compound	symmetry	method	density [g/cm^3]	E_compound − E_competing phases [meV per atom]	E_coh [eV/atom]	density of states at the Fermi level [per eV per atom]
Ru₃Pb₃O₁₀	P23, cubic	DFT-r2SCAN	8.54	54	4.68	0.10